formula & space group & method & result \\
\hline
As2 Ni3 Se2 & C2/m & r²SCAN & product of resistivity and electron mean free path along the least favourable axis 21.0 ×10⁻¹⁶ Ω m² \\
Al4 Mg5 Zn4 & I4/m & r²SCAN & product of resistivity and electron mean free path along the least favourable axis 12.7 ×10⁻¹⁶ Ω m² \\
In3 Sc4 Sn1 & Pmma & r²SCAN & product of resistivity and electron mean free path along the least favourable axis 27.7 ×10⁻¹⁶ Ω m²; spin polarisation of the current -11 % \\
Al4 Sr1 Zn6 & P-6m2 & r²SCAN & product of resistivity and electron mean free path along the least favourable axis 19.3 ×10⁻¹⁶ Ω m² \\
Cu1 Ni1 Zr1 & Cmcm & r²SCAN & product of resistivity and electron mean free path along the least favourable axis 16.7 ×10⁻¹⁶ Ω m² \\
SrLa5Mg6 & Immm & r²SCAN & product of resistivity and electron mean free path along the least favourable axis 30.5 ×10⁻¹⁶ Ω m²; spin polarisation of the current -4 % \\
Ca3Mn2Ir2O12 & P1 & r2SCAN+U & product of resistivity and electron mean free path along the least favourable axis 60.0 ×10⁻¹⁶ Ω m²; spin polarisation of the current 100 % \\
CaAu2Ga6 & P4/mmm & r²SCAN & product of resistivity and electron mean free path along the least favourable axis 21.3 ×10⁻¹⁶ Ω m² \\
Gd1 In6 La1 & P4/mmm & r²SCAN & product of resistivity and electron mean free path along the least favourable axis 14.7 ×10⁻¹⁶ Ω m² \\
Ba2 In3 La1 & Cmmm & r²SCAN & product of resistivity and electron mean free path along the least favourable axis 76.2 ×10⁻¹⁶ Ω m² \\
FePd8 & I4/mmm & r²SCAN & product of resistivity and electron mean free path along the least favourable axis 9.64 ×10⁻¹⁶ Ω m²; spin polarisation of the current 32 % \\
Ag2 La1 Y2 & Cmcm & r²SCAN & product of resistivity and electron mean free path along the least favourable axis 36.5 ×10⁻¹⁶ Ω m² \\
Ga9 Hf1 Zr2 & P4/mmm & r²SCAN & product of resistivity and electron mean free path along the least favourable axis 9.83 ×10⁻¹⁶ Ω m² \\
Ba5Ga2Sn & I4/mcm & r²SCAN & product of resistivity and electron mean free path along the least favourable axis 176 ×10⁻¹⁶ Ω m²; spin polarisation of the current 39 % \\
Ag4 P2 Sr1 & R-3m & r²SCAN & product of resistivity and electron mean free path along the least favourable axis 188 ×10⁻¹⁶ Ω m² \\
Pt8 Rh2 V1 & C2/m & r²SCAN & product of resistivity and electron mean free path along the least favourable axis 11.5 ×10⁻¹⁶ Ω m²; spin polarisation of the current -16 % \\
Rh3PdB2 & C2/m & r²SCAN & product of resistivity and electron mean free path along the least favourable axis 13.8 ×10⁻¹⁶ Ω m² \\
Pd1 Zn8 Zr3 & R3m & r²SCAN & product of resistivity and electron mean free path along the least favourable axis 39.8 ×10⁻¹⁶ Ω m²; spin polarisation of the current 9 % \\
ZrNi5Al4 & P4/mmm & r²SCAN & product of resistivity and electron mean free path along the least favourable axis 12.5 ×10⁻¹⁶ Ω m²; spin polarisation of the current 4 % \\
Hf1 Sc5 Zn6 & Cmmm & r²SCAN & product of resistivity and electron mean free path along the least favourable axis 15.7 ×10⁻¹⁶ Ω m²; spin polarisation of the current -26 % \\
Au3 Ba4 Pd1 & Pmm2 & r²SCAN & product of resistivity and electron mean free path along the least favourable axis 35.6 ×10⁻¹⁶ Ω m² \\
Fe3B & Cmcm & r²SCAN & product of resistivity and electron mean free path along the least favourable axis 12.1 ×10⁻¹⁶ Ω m²; spin polarisation of the current 65 % \\
Au4 Mg7 Sr3 & C2/m & r²SCAN & product of resistivity and electron mean free path along the least favourable axis 28.8 ×10⁻¹⁶ Ω m² \\
Cd1 Cu1 Dy1 & P-62m & r²SCAN & product of resistivity and electron mean free path along the least favourable axis 22.0 ×10⁻¹⁶ Ω m² \\
Nb1 Si1 Zr1 & Pnma & r²SCAN & product of resistivity and electron mean free path along the least favourable axis 27.5 ×10⁻¹⁶ Ω m² \\
Al1 Mg1 Pd1 & Pbcm & r²SCAN & product of resistivity and electron mean free path along the least favourable axis 29.4 ×10⁻¹⁶ Ω m² \\
Cu1 Hf1 Ir2 & P4/mmm & r²SCAN & product of resistivity and electron mean free path along the least favourable axis 19.9 ×10⁻¹⁶ Ω m² \\
La1 Pd4 Pt2 & I4/mmm & r²SCAN & product of resistivity and electron mean free path along the least favourable axis 13.5 ×10⁻¹⁶ Ω m² \\
ReFeP & Pnma & r²SCAN & product of resistivity and electron mean free path along the least favourable axis 98.6 ×10⁻¹⁶ Ω m² \\
Ir2Cu2Zn5 & P-1 & r²SCAN & product of resistivity and electron mean free path along the least favourable axis 23.2 ×10⁻¹⁶ Ω m² \\
Mg5ZnGa & P4/mmm & r²SCAN & product of resistivity and electron mean free path along the least favourable axis 11.0 ×10⁻¹⁶ Ω m² \\
Cu4 La3 O2 P4 & I4/mmm & r²SCAN & product of resistivity and electron mean free path along the least favourable axis 133 ×10⁻¹⁶ Ω m² \\